rev-vdW-DF2 gives the reaction HF* → F* + H* on Mo(111) (remark: this method missed its lab check) a forward activation barrier from the adsorbed reactant of 0.09 eV and a saddle-point energy with respect to the gaseous reactant of -0.44 eV.
rev-vdW-DF2 gives the loss of one H atom from adsorbed CH$_{3}$C(O)CCHC(CCH)CH(CH)CH$_{2}$ to the Ru(10-15) surface, leaving CH$_{3}$C(O)CCHC(CCH)CH(C)CH$_{2}$* and H* (remark: this method missed its lab check) a forward activation barrier from the adsorbed reactant of 0.41 eV.